First-principles data

Calculations on Sn3O2F2 [Pnma] with r²SCAN+rVV10 yield a volume per atom of 17.3 Å3/atom.
Calculations on a (1 0 3) slab of La4Ru [I4_1/amd] with r2SCAN yield a vacuum work function of 2.54 eV.
With HSE06, we obtain for Rb2S8Sn2Zn3 [C222] a calculated bandgap of 2.42 eV.
Calculations on Bi3Mn2S7SbSe [P2_1/m] with r²SCAN+rVV10 yield a density ρ of 5.99 g cm⁻³, a signed distance to the hull of all other phases (positive above) of 23 meV/atom and an atomization energy per atom of 3.56 eV atom⁻¹.
Calculations on CaCu6O8 [Fm-3m] with r2SCAN yield a shear modulus of 45 GPa and a tensile modulus of 123 GPa.
Calculations on C4PaTh3 [P4/mmm] with the RPA on formation and cohesion (on r²SCAN's orbitals) yield a compound formation energy from RPA total energies of -0.49 eV atom⁻¹.
With r2SCAN, we obtain for N6ScTi4 [Cmcm] a density ρ of 4.80 g cm⁻³, a signed distance to the hull of all other phases (positive above) of 4 meV/atom, an atomization energy per atom of 6.51 eV atom⁻¹ and a total DOS at the Fermi energy of 0.15 per eV per atom.
With HSE06, we obtain for MoN32PSi14 [P1] a calculated bandgap of 3.37 eV.
Calculations on OsTe3Zr5 [C2/m] with r2SCAN yield a net spin moment of 0.00 μB per atom.
With G0W0@r²SCAN (with r²SCAN's spin-orbit coupling added), we obtain for AuO2Sc [R-3m] a minimum vertical band gap from one-shot GW with spin-orbit coupling of 3.19 eV and a lowest direct bandgap relative to the fundamental bandgap (one-shot GW with spin-orbit interaction) of 0.00 eV.
Calculations on BiKMoO8W [I-4] with r²SCAN+rVV10 yield a volume per atom of 14.0 Å3/atom.
Calculations on ordered In0.5Al0.5Cl2 [P2_1/c] with HSE06 yield a calculated bandgap of 4.96 eV.